First-principles data

According to DFT (r2SCAN), SrBePF (P4/nmm) has a ΔEf of -2.1 eV atom⁻¹.

At the DFT (r2SCAN) level, Na4Al3Si3O12(NO3) (Ccc2, no. 37) shows a ΔEf of -2.6 eV atom⁻¹.

According to hybrid DFT (HSE06), GaSiP (P21, no. 4) has a ΔEf of -0.2 eV atom⁻¹.

According to r2SCAN+rVV10, Rb2ZrS3 (Cmcm, no. 63) has a ΔEf of -1.7 eV atom⁻¹.